CoPt3Ge2Si2 (Pm, monoclinic) by rSCAN (remark: doubtful: it includes the strain energy of another functional's geometry) → enthalpy of formation -0.5 eV/atom
AuSe2NbO7 (Cmcm, orthorhombic) by PBE+D3(BJ) → direction-averaged hole mass mh (harmonic mean) 2.187 m_0
Sc2YInN4 (Pmm2) by DFT-PBE → direction-averaged hole mass mh (harmonic mean) 0.382 m_0
LaYAl2O6 (R32, rhombohedral), (0001) biaxial strain, ε = -0.8% by DFT-PBE → electron effective mass m* 1.25 m_0
CoRh2O4 (Fd-3m, cubic), under 6 GPa by DFT-PBE → net magnetization 0.4 μB per atom
CdZnNbVO7 (P1, triclinic), (001) biaxial strain, ε∥ = -3%, ε⊥ = 0 by PBEsol0 → theoretical lowest direct bandgap 5.141 eV
HfPt2Se6 (P-3m1, trigonal), under uniaxial strain of +0.5% in the [1-100] direction by PBE+D3(BJ) → cell length a 3.748 Å, lattice parameter c 16.01 Å, density 8.918 g/cm^3, average nearest-neighbor distance 2.568 Å, shortest Hf–neighbor distance in the first coordination shell 2.675 Å, longest Hf bond length in the first coordination shell 2.679 Å
B2 TiRu (Pm-3m, cubic), (110) biaxial strain, ε = -0.8% by DFT-PBE → lowest zone-center optical phonon frequency (negative if imaginary) 217.4 cm^-1